Compound, System, Method, Remark, Result
InGaZnO4 with an amorphous structure, "H atom (of a hydroxyl; nearest O at 0.975 and 2.06 Å; its O has Ga at 1.92 Å (which has 4 O), In at 2.22 Å (6 O)) at interstitial H (charge -1; as a hydroxyl; nearest metals Ga at 2.4 Å, Zn at 2.7 Å, In at 2.7 Å, Ga at 2.9 Å and Ga at 3.0 Å)", r2SCAN, "such values missed their lab check, which had only other elements; a learned potential made the glass; metals trap two of the electrons, and in HSE06 such forms are almost never as stable as charge +1; includes a lasting rearrangement of the glass", nuclear quadrupole coupling constant C_Q of ²H 0.268 MHz; ηQ 0.08
α-cristobalite SiO2(101) slab with single (Q3) silanols at a coverage of 4.9 nm⁻², "C atom (bonded to 3 H and Al; one of 2 alike) of intact adsorbed AlMe2(OiPr), surface coverage 0.61 nm⁻²", r2SCAN ΔSCF on r2SCAN+rVV10 geometries, not checked against measurements, C 1s core-level shift with respect to C bound to 3 H and Al in gaseous dimethylaluminum isopropoxide -0.96 eV; initial-state part of the C 1s shift (relative to C bonded to 3 H and Al in gaseous AlMe2(OiPr)) -0.22 eV; final-state (screening) part of the C 1s shift (relative to C bonded to 3 H and Al in gaseous AlMe2(OiPr)) -0.74 eV